Computed values

amorphous La90Al10 oxide
functional: r²SCAN+rVV10
remark: a learned potential made the glass
Cahill-Pohl minimum thermal conductivity at 300 K: 0.70 W/m·K
Cahill-Pohl minimum thermal conductivity at high temperature: 0.76 W/m·K
P-wave velocity V_P: 4.48 km/s
shear-wave velocity V_S: 2.23 km/s

glassy (TiO2)0.86(Nb2O5)0.075(PbO)0.065
functional: r²SCAN+rVV10
remark: a learned potential made the glass; this method failed its lab check; its conductivities tend to be low
Allen–Feldman κ at 600 K: 1.25 W/m·K